{"formula": "SnSSe", "case": "Va_Se× in a sheet, 36-atom cell, from the pure elements", "xc": "DFT (PBE)", "remark": "doubtful", "E_form [eV]": 1.5}
{"formula": "Bi₃Sb₅", "sg": "R3m, no. 160", "case": "Sb_Bi×, 32-atom cell, Bi-rich", "xc": "WC", "E_form [eV]": 0.0}
{"formula": "MoSi2-type Ti₂Zn", "sg": "I4/mmm, no. 139", "case": "Va_Zn×, 27-atom cell, Zn-rich", "xc": "PET-OMat-S (machine-learned potential)", "E_form [eV]": 1.7}
{"formula": "HfZrO4", "sg": "C2/m", "case": "neutral O vacancy (next to 3 Zr), 36-atom cell, from the pure elements", "xc": "MACE-MPA-0 (machine-learned potential)", "E_form [eV]": 5.7}
{"formula": "GaAl₂N₃", "sg": "R3, no. 146", "case": "Va_Al× (site 1 of 2), 48-atom cell, from the pure elements", "xc": "PET-OMat-S (machine-learned potential)", "E_form [eV]": 9.3}
{"formula": "BaHfSbBi", "sg": "R3m, no. 160", "case": "Va_Sb×, 28-atom cell, from the pure elements", "xc": "PET-OMAD-S (machine-learned potential)", "E_form [eV]": 2.8}
{"formula": "InAlNSb", "sg": "P3m1, no. 156", "case": "Sb_Al×, 36-atom cell, from the pure elements", "xc": "DFT-LDA", "remark": "doubtful: it includes the strain energy of another functional's geometry", "E_form [eV]": 1.9}
{"formula": "ordered Hf₀.₇₅Ti₀.₂₅O₂", "sg": "C222, no. 21", "case": "Va_O× (site 2 of 3), 36-atom cell, from the pure elements", "xc": "DFT (PBE)", "E_form [eV]": 6.6}
{"formula": "LiNaAg₂O₂", "sg": "C2/c, no. 15", "case": "Va_Li×, 24-atom cell, from the pure elements", "xc": "MACE-MPA-0 (machine-learned potential)", "E_form [eV]": 3.0}
{"formula": "AgSn₂", "sg": "Fm-3m, no. 225", "case": "Va_Sn×, 24-atom cell, Ag-rich", "xc": "DFT (PBE)", "E_form [eV]": 0.4}
{"formula": "L12 trinickel silicide", "case": "Va_Si×, 32-atom cell, Si-rich", "xc": "MACE-MPA-0 (machine-learned potential)", "E_form [eV]": 3.1}
{"formula": "ordered Ge₁.₅Si₁.₅C", "sg": "P3m1, no. 156", "case": "Va_C× (next to 3 Ge and 1 Si), 32-atom cell, from the pure elements", "xc": "PET-OMat-S (machine-learned potential)", "E_form [eV]": 0.2}